r²SCAN run on SnRuCa, slab cut parallel to the (100) plane, about 9 Å thick (on the ordered crystal's own axes) finished: WF = 3.6 eV
PBEsol run on YHOSe (100) (space group P21/m, #11), 5.1 Å film finished: electron affinity (EA) = 2.9 eV
PBEsol run on HfPd3Te7Se (space group P3m1), Ni substituting for Pd (site 3 of 3), 1 in 9 finished: DOS within ~0.4 eV of E_F = 0.440 states/eV per atom
M06-SX run on Ga5InSb6 (space group P-4m2, #115), Al-for-Ga substitution (site 3 of 3), 1 in 10 finished: theoretical maximum gap around the Fermi energy = 0.797 eV, theoretical energy separation between the highest filled and lowest empty states = 0.797 eV
HSE06 run on AlSCl, neutral Al vacancy in a sheet, 36-atom cell (remark: doubtful) finished: ionization energy = 8.8 eV
HSE06 run on AuFe2Hf5 (space group I4/mcm, #140), neutral Fe vacancy, 32-atom cell finished: DOS within ~0.4 eV of E_F = 0.638 states/eV per atom
SevenNet-l3i5 (machine-learned potential) run on VMo3S6Se2 (space group P-6m2, #187), neutral Mo-on-S antisite defect (site 2 of 3), 36-atom cell, from the pure elements (remark: doubtful: it includes the strain energy of another functional's geometry) finished: E_f = 4.1 eV
HSE06 run on Sn2In3RhSr3 (10-10) (space group P-62m, #189), 20.0 Å film (remark: doubtful: it includes the strain energy of another functional's geometry) finished: surface energy = 0.7 J m-2